First-principles data

P in place of one Si atom 2.5 Å below the Si-terminated tetragonal MoSi2(112) surface | BEEF-vdW on rescaled rev-vdW-DF2 geometries (remark: the same calculation in rev-vdW-DF2 missed its lab check on pure metals) | E_subst for P replacing Si, with μ(P) = E(PH3, gas) − (3/2)E(H2, gas) and μ(Si) = E(solid Si) per atom: -0.11 eV | segregation energy relative to the equivalent site 4.4 Å below the surface (negative if this site is favored): -0.02 eV
Ge in place of one Mo atom in the top plane of the Mo(110) surface | BEEF-vdW on rescaled rev-vdW-DF2 geometries (remark: the same calculation in rev-vdW-DF2 missed its lab check on pure metals) | formation energy of substitutional Ge on the Mo site (referenced to the elemental solids): -1.49 eV | segregation energy relative to the equivalent site 4.4 Å below the surface (negative if this site is favored): -1.58 eV
one W atom filling a single Si vacancy 2.5 Å beneath the Ni/Si-terminated (111) facet of NiSi, axes b < a < c | RPBE on rescaled rev-vdW-DF2 geometries (remark: the same calculation in rev-vdW-DF2 missed its lab check on pure metals; a whole plane shifted sideways, so it may depend on the slab's size) | formation energy of substitutional W on the Si site (referenced to the elemental solids): 2.27 eV | segregation energy relative to the equivalent site 4.9 Å below the surface (negative if this site is favored): -0.59 eV
P substituting for one Al atom in the top layer of Al/Rh-terminated RhAl(110) | r2SCAN+rVV10 on rescaled rev-vdW-DF2 geometries (remark: the same calculation in rev-vdW-DF2 missed its lab check on pure metals) | E_subst for P replacing Al, with μ(P) = E(PH3, gas) − (3/2)E(H2, gas) and μ(Al) = E(solid Al) per atom: 0.48 eV | segregation energy relative to the equivalent site 4.3 Å below the surface (negative if this site is favored): -1.67 eV
fluorine replacing one silicon atom in the topmost atomic plane of the cobalt/silicon-terminated (110) surface of CoSi2, F relaxes off the site | r2SCAN+rVV10 on rescaled rev-vdW-DF2 geometries (remark: the same calculation in rev-vdW-DF2 missed its lab check on pure metals) | substitution energy of F for Si (F referenced to gas-phase HF minus ½ H2, Si to solid Si): 0.24 eV | segregation energy relative to the equivalent site 3.8 Å below the surface (negative if this site is favored): -2.89 eV
Sc substituting for one Ru atom at a depth of 4.3 Å in Al-terminated RuAl(100) | r2SCAN+rVV10 on rescaled rev-vdW-DF2 geometries (remark: the same calculation in rev-vdW-DF2 missed its lab check on pure metals) | formation energy of substitutional Sc on the Ru site (referenced to the elemental solids): 0.30 eV
I in place of one Ti atom 4.5 Å below the Ti(0001) surface | r2SCAN+rVV10 on rescaled rev-vdW-DF2 geometries (remark: the same calculation in rev-vdW-DF2 missed its lab check on pure metals; magnetic, but relaxed without spin) | substitution energy of I for Ti (I referenced to gas-phase HI minus ½ H2, Ti to solid Ti): 0.42 eV
single Mo-for-Si substitution in the terminating Si plane of IrSi(011), axes b < a < c | r2SCAN+rVV10 on rescaled rev-vdW-DF2 geometries (remark: the same calculation in rev-vdW-DF2 missed its lab check on pure metals) | formation energy of substitutional Mo on the Si site (referenced to the elemental solids): 2.80 eV
Mg in place of one Al atom 5.3 Å below the Al-terminated Al3Ta(110) surface | r2SCAN+rVV10 on rescaled rev-vdW-DF2 geometries (remark: the same calculation in rev-vdW-DF2 missed its lab check on pure metals) | formation energy of substitutional Mg on the Al site (referenced to the elemental solids): 1.08 eV
substitutional C on one Si site 0.5 Å below the Si-terminated (112) surface of tetragonal WSi2, C relaxes off the site | RPBE on rescaled rev-vdW-DF2 geometries (remark: the same calculation in rev-vdW-DF2 missed its lab check on pure metals) | substitution energy of C for Si (C referenced to gas-phase CH4 minus 2 H2, Si to solid Si): 3.48 eV | segregation energy relative to the equivalent site 4.4 Å below the surface (negative if this site is favored): -1.37 eV
Sn-doped Rh(111) (one substitutional Sn in the topmost layer) | r2SCAN+rVV10 on rescaled rev-vdW-DF2 geometries (remark: the same calculation in rev-vdW-DF2 missed its lab check on pure metals; the slab may have a lower magnetic state) | substitution energy referenced to solid α-Sn and solid Rh: -2.09 eV | segregation energy relative to the equivalent site 4.3 Å below the surface (negative if this site is favored): -1.55 eV
Ta substituting for one Cu atom at a depth of 3.7 Å in Cu(110) | RPBE on rescaled rev-vdW-DF2 geometries (remark: the same calculation in rev-vdW-DF2 missed its lab check on pure metals) | formation energy of substitutional Ta on the Cu site (referenced to the elemental solids): 1.19 eV